[r2SCAN+rVV10//rev-vdW-DF2] the reaction Ru(chd)* → Ru(cyclo[CH2CHCHCHCHCH])* + H* on Ru(10-11), chd: 1,3-cyclohexadiene (remark: the same calculation in rev-vdW-DF2 missed its lab check; the barrier may be too low, as DFT didn't follow the whole path): barrier height from the adsorbed reactant to the transition state = 0.66 eV